DSH gives monoclinic Mg2Cu4SiGeS6Se2 in #8 (pressurized to 20 GPa) a computed band gap of 2.2 eV. HSE gives orthorhombic Sr3SnF2 in #63 (pressurized to 1 GPa) a computed band gap of 1.5 eV. LDA gives monoclinic HfSn2PtTe8 in #10 a computed band gap of 0.0 eV. r²SCAN predicts that orthorhombic Hf2V2CN3 in #65 has a computed band gap of 0.0 eV. HSE gives monoclinic ScHOSe in #11 (fixed LuHOSe cell) a computed band gap of 2.5 eV. BLYP predicts that tetragonal RhSn2 in #140 (+2% biaxial strain parallel to (110), zero out-of-plane strain) has a computed band gap of 0.0 eV. When unstrained RhSn2 (C16, I4/mcm) is measured, the band gap is 0 eV (a metal, no gap). HSE06+D3 gives monoclinic In3GaTeSe2S in #8 (Cm ordering, 50% unlike pairs) a computed band gap of 1.3 eV. GGA-PBEsol gives triclinic HgZn2Cd2STe4 in #1 a computed band gap of 0.5 eV. TM gives cubic RhPtAgAl in #216 (pressurized to 5 GPa) a computed band gap of 0.0 eV. HSE06@PBE gives rhombohedral Y2O3 in #167 a computed band gap of 6.1 eV. In experiments on Y2O3 (Ia-3), the band gap is 5.6 eV (approximate value). HSE predicts that HgSb2SeSCl2 in Cm (+2% biaxial strain in the (100) plane, other dimensions held) (remark: doubtful: the step to a band edge, which was taken from another method's bands, may not hold here) has a computed band gap of 1.8 eV. HISS predicts that monoclinic PbGe3SSe3 in #8 (-2.25% strain applied along the [010] axis) has a computed band gap of 0.6 eV.